Computed values

r2SCAN+D3(BJ) predicts that monoclinic VBr3 (vanadium tribromide) (#12) (in the VCl3 lattice) (remark: doubtful) has a N(E) within ~0.2 eV of EF of 0.171 states/eV per atom.